Simulation summary

Os₇Si (space group P6̄m2) | r²SCAN | volume 13.9 Å³/atom